Computed values

According to r2SCAN, orthorhombic C$_4$K$_3$O$_4$Rb [Amm2, no. 38] has a computed band gap of 2.83 eV. At the PBEsol level, a zinc atom occupying a gallium lattice site (ZnGa) (site 4 of 4) in monoclinic Ga$_2$S$_3$ [Cm, no. 8] (1 out of 12) (remark: doubtful) shows a net spin moment of the cell of 0.305 μB and a largest spin moment on one atom of 0.048 μB. At the SG4 level, a silver atom occupying a gold lattice site (AgAu) (14-fold site) in tetragonal Au$_4$Ca$_3$Sc [P4/mmm, no. 123] (1 out of 16) (remark: doubtful: it includes the strain energy of another functional's geometry) shows a substitution energy of 0.87 eV. According to PBEsol, a monoclinic Fe$_4$Pd$_3$Pt$_2$(001) slab [C2/m, no. 12] (15.3 Å thick layer) has a surface energy of 2.13 J/m2. According to HSE03, CaCuAs [I41md] has a density of states within about 0.4 eV of the Fermi level of 0.166 states/eV per atom. At the r2SCAN level, a neutral magnesium vacancy (VMg) in rhombohedral Au$_4$Mg$_2$ScSr [R$\bar{3}$m, no. 166] (periodic cell with 32 atoms) shows a density of states within about 0.4 eV of the Fermi level of 0.529 states/eV per atom. According to r2SCAN, an orthorhombic Co$_2$Sc$_2$Zn(100) slab [Immm, no. 71] (7.9 Å thick layer) has a density of states within about 0.2 eV of the Fermi level of 0.783 states/eV per atom. According to PBEsol, a gold atom occupying a gallium lattice site (AuGa) in alpha-Ga$_2$O$_3$ (6.25% Au substitution) has a net spin moment of the cell of 2 μB and a largest spin moment on one atom of 0.850 μB. According to optPBE-vdW, tetragonal Ba$_7$BiO$_2$Sb$_2$ [I4/mmm, no. 139] has a density of states within about 0.4 eV of the Fermi level of 0.520 states/eV per atom. According to rev-vdW-DF2, a nanosheet of trigonal Cl$_2$Lu$_2$Sn [P$\bar{3}$m1, no. 164] (thickness 1 layer) has a work function of 3.70 eV. According to HSE06, a film with its surfaces parallel to the (110) planes of Al$_2$Ir$_2$NiRu$_3$ (ca. 8 Å thick, in the ordered crystal's own setting, outermost Al sites occupied by Cu) has a density of states within about 0.2 eV of the Fermi level of 0.641 states/eV per atom. According to PET-OMat-S+D3(BJ) (machine-learned potential), the (0001) surface of Sc2Te3 [R-3c] (13.2 Å film) has a surface energy of 0.15 J/m2. According to M06-HF, triclinic Bi$_2$Cl$_8$Se$_3$Te [P1, no. 1] has a computed band gap of 5.85 eV. According to WC, TiNbGe [P-62m] has a density of states within about 0.2 eV of the Fermi level of 0.754 states/eV per atom. At the LDA level, monoclinic PtTa$_2$Te$_6$ [C2/m, no. 12] shows a density of states within about 0.4 eV of the Fermi level of 0.301 states/eV per atom. At the PET-OMAD-S (machine-learned potential) level, a neutral molybdenum vacancy (VMo) in hexagonal AlCMoTi [P6$_3$mc, no. 186] (32-atom cell, μ$_i$ = μ$_i$(pure element)) shows a formation energy of 3.71 eV.